- Cu₅Ag in F4̄3m, no. 216: PBEsol calculated band gap 0.00 eV
- MoP2 in C2/m, -3% biaxial strain in the (001) plane: HISS volume 13.5 Å³/atom